DFT results

crystal & space group & theory & result \\
\hline
Ni3YSi2 & #65 & DFT-HSE06 & calculated band gap 0.00 eV \\
Pb2Sn3SeTe4 & #12 & DFT-r2SCAN & mean nearest-neighbour (NN) distance of lead for a coordination number of 6 3.225 Å; mean nearest-neighbour (NN) distance of tin for a coordination number of 6 3.158 Å \\